DFT results

Crystal & Symmetry & System & Functional & Remark & Result & experiment \\
\hline
Cd$_{3}$Se$_{2}$Te & P6$_{3}$mc & (10-10) slab, 3.8 Å thick film & r2SCAN & - & ⟨d$_{NN}$⟩ 2.618 Å; slab thickness d between the centres of the outermost atoms 2.373 Å; shortest nearest-neighbor distance 2.580 Å & - \\
B1 PbTe & - & - & PBE & - & theoretical energy band gap 0.70 eV & band gap 0.29 eV (cubic, 300 K) \\
Cu$_{2}$InO$_{4}$Sc & P-3m1 & point defect Cd$_\text{In}$, -1% (0001) epitaxial strain, dopant fraction 1/4 & PBEsol & - & theoretical max. energy gap near E$_{F}$ 1.212 eV; theoretical energy of the lowest unoccupied state relative to the highest occupied state 0.000 eV & - \\
GaInP$_{2}$ & P3m1 & point defect Fe$_\text{Ga}$ (site 1 of 3), sublattice concentration 1/9 & PBE & - & unit-cell parameter a 4.047 Å; c lattice constant 19.86 Å; ⟨d⟩ from the doped site to its 4 NNs 2.365 Å; lattice volume change on a per-atom basis -0.517 % & - \\
HgNi$_{2}$Si & P4/mmm & (110) slab, 12.1 Å thick film & PBE & - & ⟨d$_{NN}$⟩ 2.444 Å; slab thickness d between the centres of the outermost atoms 10.97 Å; shortest nearest-neighbor distance 2.300 Å & - \\
C$_{2}$GeSi & R3m & point defect Ge$_\text{C}^{0}$ (next to 1 Ge and 3 Si), 28 atoms per supercell & HSE06@PBE & - & theoretical max. energy gap near E$_{F}$ 2.054 eV; theoretical energy of the lowest unoccupied state relative to the highest occupied state 2.054 eV & - \\
Ni$_{3}$Sn$_{4}$ & C2/m & (001) slab, 5.0 Å thick film & PBE & doubtful: it includes the strain energy of another functional's geometry & surface energy σ 0.77 J/m² & - \\
C$_{2}$SiW & P6$_{3}$mc & (10-10) slab, 5.4 Å thick film & PBE & - & ⟨d$_{NN}$⟩ 1.865 Å; slab thickness d between the centres of the outermost atoms 4.189 Å; shortest nearest-neighbor distance 1.796 Å & - \\
Cu$_{5}$Ni$_{2}$ & C2/m & - & r2SCAN & - & volume 11.1 Å³/atom & - \\
Li$_{2}$NbO$_{6}$Ta & Amm2 & (010) slab, 13.3 Å thick film & PBE & - & surface energy σ 0.15 J/m² & - \\
BiSbTe3 & P3m1 & - & r2SCAN+D3(BJ) & - & unit-cell parameter a 4.337 Å; c lattice constant 31.11 Å & - \\
SSeTa$_{2}$Te$_{6}$W$_{2}$ & Pm & - & PBEsol & - & ΔH$_{f}$ -0.33 eV per atom & - \\
brookite O$_{2}$Ti & Pbca & (010) slab, 13.9 Å thick film & PBEsol & - & E$_{vac}$ − E$_{CBM}$ 5.37 eV & O2Ti (phase not stated): electron affinity 3.9 eV \\
Al2PAs & R3m & (11-20) surface, 4.0 Å film & PBE & - & E$_{vac}$ − E$_{CBM}$ 3.73 eV & - \\
Zr2NbCN2 & Imm2 & (010) surface, 9.1 Å film & r2SCAN+rVV10 & - & DOS within ~0.2 eV of E$_{F}$ 0.339 states/eV per atom & - \\
AgIn$_{2}$Sn & P4/mmm & (110) slab, 9.4 Å thick film & PBE & - & ⟨d$_{NN}$⟩ 3.027 Å; slab thickness d between the centres of the outermost atoms 7.545 Å; shortest nearest-neighbor distance 2.904 Å & - \\